2×1-reconstructed Si(001), otherwise H-terminated, reaction Ge2H6(g) → GeH3* + GeH3* (dissociative adsorption) at neighbouring atoms of two dimers in one row (bare Si and bare Si), 2.36 nm² simulation cell by transition-state theory on HSE06-D3(BJ)//r2SCAN+rVV10 (remark: r2SCAN+rVV10 missed its lab check on barriers; a lower path may exist) -> log10 of the rate in s⁻¹ per unoccupied site for gas-phase reactant at 1 Torr crossing the barrier at 400 °C 1.6, log10 of the rate in s⁻¹ per unoccupied site for gas-phase reactant at 1 Torr crossing the barrier at 600 °C 1.6, log10 of the rate in s⁻¹ per unoccupied site for gas-phase reactant at 1 Torr crossing the barrier at 800 °C 1.7, log10 of the rate in s⁻¹ per unoccupied site for gas-phase reactant at 1 Torr crossing the barrier at 1000 °C 1.7, log10 of the rate coefficient in s⁻¹ for crossing the barrier out of the adsorbed state at 400 °C 7.8, log10 of the rate coefficient in s⁻¹ for crossing the barrier out of the adsorbed state at 600 °C 8.7
amorphous SiO2 with 4.1 OH per nm², etch step (*O)SiF3 + H2O(g) → *OH + SiF3(OH)(g) (H2O breaking the last Si-O back bond; once the site has reacted with 2 HF), at a site where one Si atom starts bonded to F at 1.56, F at 1.57, F at 1.57, O at 1.60 Å, 1.45 nm² cell by transition-state theory on rev-vdW-DF2//r2SCAN+rVV10 (remark: r2SCAN+rVV10 missed its lab check on barriers; one patch of a glass that a learned potential made; one site of one small amorphous model; the surface is metastable, as it has a lower form) -> base-10 logarithm of the forward rate per unoccupied site in s⁻¹, from the gas at 1 Torr, 25 °C -8.0, base-10 logarithm of the forward rate per unoccupied site in s⁻¹, from the gas at 1 Torr, 250 °C -4.2, base-10 logarithm of the forward rate per unoccupied site in s⁻¹, from the gas at 1 Torr, 600 °C -2.0, log10 of the unimolecular rate constant in s⁻¹ at 25 °C, adsorbed state to transition state -2.9, log10 of the unimolecular rate constant in s⁻¹ at 250 °C, adsorbed state to transition state 3.8, log10 of the unimolecular rate constant in s⁻¹ at 600 °C, adsorbed state to transition state 7.4